First-principles data

tetragonal SrHfO3 (I4/mcm), Lu substituting for Sr, 1 in 6 by GGA-PBEsol (remark: doubtful: the cell's symmetry or starting geometry may have kept it from a lower structure) -> energy of substitution 2.29 eV